{"formula": "Pt5GaP (platinum gallium phosphide)", "sg": "P4/mmm", "case": "uniaxially strained by -4.5% along [110], zero transverse strain", "xc": "HSE", "calculated electronic band gap [eV]": 0.00}
{"formula": "Nb-Fe-Pd compound NbFe4Pd", "sg": "F-43m", "xc": "WC", "calculated electronic band gap [eV]": 0.00}
{"formula": "Pt2TaS2Se4", "sg": "P3m1", "xc": "HISS+SOC", "calculated electronic band gap [eV]": 0.00}
{"formula": "monoclinic Ga2O3", "measured": "band gap 4.9 eV (direct)", "xc": "HSE", "calculated electronic band gap [eV]": 4.18}